DFT results

PBEsol+D3 gives Sn2S3Se (Cm) (remark: doubtful: it includes the strain energy of another functional's geometry) an energy relative to the P21/m ordering of 1.064 meV atom⁻¹.